Computed values

compound, symmetry, system, functional, remark, Fermi contact term for ⁶⁹Ga [MHz], anisotropic part (A∥ − a_iso)/2 of the ⁶⁹Ga hyperfine interaction [MHz]
β-gallium(III) oxide, C2/m, "defect pair of titanium incorporated on the gallium sublattice and hydrogen at an interstitial site, charge +1, spin 1/2, on the Ga site with 6 O at a mean 2.00 Å, about C1 symmetry, nucleus: Ga with 6 O at 1.93 to 2.09 Å, 3.04 Å from the atom with the most spin", DD-PBE0 on HSE06 geometries, the isotropic part lacks core polarization, 122, 1.58
gallium nitride, -, "defect pair of germanium incorporated on the gallium sublattice and a missing nitrogen atom, charge +1, spin 1/2, about C3v symmetry, nucleus: Ga with 3 N at 1.94 Å, 3.19 Å from the atom with the most spin, mean of 3 alike", HSE06, the isotropic part lacks core polarization, 276, 16.5